Computed values

Task: estimate the r2SCAN meta-GGA result for an O atom (bonded to 2 In and 1 Ga; 2.88 Å from the defect) at interstitial H (charge +1; as a hydroxyl; nearest metals In at 2.5 Å, In at 2.7 Å, In at 2.9 Å, In at 3.0 Å and In at 3.1 Å) in In-Ga-O in the amorphous phase (In:Ga at. ratio 3:1) (remark: not checked against measurements; a learned potential made the glass; without the cell's charged background, about 0.2 eV higher per unit of positive charge; with the core hole its sign may differ).
Answer: initial-state chemical shift of the O 1s binding energy from its mean in the defect-free film 0.07 eV and O 1s binding energy shift without final-state effects, relative to the same atom in the absence of the defect 0.22 eV

Q: What does r²SCAN molecular dynamics give for one impact of a neutral 25 eV Ar atom on amorphous SiO2 with 2.1 OSiMe3/nm² and 2.1 OH/nm² (normal incidence aimed 1.65 Å from H and 0.92 Å from O, these being 1.5 Å above and 1.2 Å below the top respectively, slab at 0 K) (remark: not checked against measurements; one trajectory, not a mean; a learned potential made the glass)?
A: The relaxed final depth of the retained Ar beneath the highest host atom (above = negative) is 2.1 angstrom, the distance from the Ar that stays to the nearest H atom (after relaxing) is 2.56 Å, the number of ruptured slab bonds left unhealed between the remaining atoms after relaxation is 1 and the count of newly formed bonds among the remaining slab atoms after relaxation is 1.

Task: estimate the DD-PBE0 on HSE06 geometries result for Zr on Al's site next to Zr on Al's site in α-Al2O3 (R-3c) (charge +1, spin 1/2, about D3 symmetry, nucleus: Zr with 6 O at 2.02 to 2.16 Å, part of the defect and with the most spin, mean of 2 alike) (remark: hardly checked against measurements for such a metal; the orbital term is left out, and may be large; the isotropic part lacks core polarization).
Answer: axial hyperfine parameter b of ⁹¹Zr (defined by A∥ = a + 2b) -8.22 MHz

Q: What does LAK on r²SCAN geometries give for an H atom (neighbours Zn at 1.68 Å (which has 4 O), Ga at 1.80 Å (5 O); nearest O at 2.51 and 2.53 Å) at interstitial H (charge -1; as H on metal; nearest metals Zn at 1.7 Å, Ga at 1.8 Å, Zn at 3.1 Å, Zn at 3.2 Å and Ga at 3.2 Å) in Ga-Zn-O in the amorphous phase (Ga:Zn at. ratio 1:1) (remark: such values missed their lab check, which had only other elements; a learned potential made the glass; usually not the lowest form at this charge)?
A: The ²H quadrupole coupling constant C_Q is 0.047 MHz and the electric-field-gradient (EFG) asymmetry η is 0.65.